Computed values

Formula; Symmetry; Functional; Result
HfTl; P-3m1, #164; DFT (r2SCAN); "density 12.75 g/cm3; cohesive energy 4.13 eV per atom; density of states at the Fermi energy 0.56 per eV per atom"
Sn3O4; P2_1/c, #14; r²SCAN+rVV10; "density 6.17 g/cm3; E_hull (compound itself excluded from the hull) 25 meV per atom; cohesive energy 4.76 eV per atom"
Gd3Sc3IrPd2; P-62m, #189; DFT (r2SCAN); "density 8.15 g/cm3; E_hull (compound itself excluded from the hull) 20 meV per atom; cohesive energy 5.07 eV per atom; density of states at the Fermi energy 0.59 per eV per atom"
Rh2Pt3Ga; C2/m, #12; DFT (r2SCAN); "density 16.32 g/cm3; E_hull (compound itself excluded from the hull) 88 meV per atom; cohesive energy 5.36 eV per atom; density of states at the Fermi energy 0.90 per eV per atom"
Sr2AgO2Cl; R-3m; DFT (r2SCAN); "density 4.38 g/cm3; E_hull (compound itself excluded from the hull) -5 meV per atom; cohesive energy 4.53 eV per atom"
WOSe3; P2/c, #13; r²SCAN+rVV10; "density 6.43 g/cm3; E_hull (compound itself excluded from the hull) 132 meV per atom; cohesive energy 4.61 eV per atom"
PbAlF5; C2/c; DFT (r2SCAN); "density 5.98 g/cm3; E_hull (compound itself excluded from the hull) 34 meV per atom; cohesive energy 4.84 eV per atom"
HgBe12S13; R3, #146; DFT (r2SCAN); "density 3.05 g/cm3; E_hull (compound itself excluded from the hull) 33 meV per atom"